Computed values

Task: estimate the DFT-PBEsol result for Ca1 Cd2 Cs2 Te4 (space group C2/m).
Answer: formation enthalpy -0.97 eV per atom

Task: estimate the optB88-vdW result for ordered Mg₀.₄Hg₀.₂Zn₀.₄Te (space group R3m) (remark: doubtful: it includes the strain energy of another functional's geometry).
Answer: formation enthalpy -0.55 eV per atom